Simulation summary

formula, system, method, result
gaseous LaOBr, name: bromooxolanthanum, ωB97X-D3(BJ), distance between La and O 1.909 Å; distance between La and Br 2.783 Å; θ(Br–La–O) 115 degrees
gaseous La(OMe)2⁺, "singlet, cation of: dimethoxolanthanum", ωB97X-D3(BJ), La–O distance (center to ligand) 2.086 Å; angle subtended at La by two O atoms 109 degrees
gaseous La(hfac)3, hfac: hexafluoroacetylacetonato, PBE0-D3(BJ), La-O internuclear separation (center-ligand) 2.407 Å; intrinsic atomic orbital charge on the central La 1.45 e; Bader charge of the central La atom 2.35 e